Compound & Symmetry & System & Theory & Result & experiment \\
\hline
PtCuO₂ & Pmna & at 300 kelvin & r²SCAN & κL ∥ a (within one 100 nm grain) 22 W/(m K); intragrain lattice thermal conductivity along b for a grain size of 100 nm 15 W/(m K); lattice thermal conductivity κL of an individual 100 nm crystallite along the c axis 21 W/(m K) & - \\
Ta₄C₃ & R3m & - & PBEsol with spin–orbit coupling & a-axis resistivity at 300 K 56 μΩ-cm; ρc(300 K) 77 μΩ-cm & TaC0.75 (alloy, γ, Fm-3m): resistivity = 110.8 μΩ cm \\
SrLaMnSbO6 & Pc & - & r²SCAN+U and HSE06 & ε(0) 18.6 & - \\
Al₂NiS₄ & P4₁22 & at 300 kelvin & r²SCAN & frequency below which phonons contribute 50% of κL 60 cm⁻¹; frequency below which phonons contribute 90% of κL 117 cm⁻¹ & - \\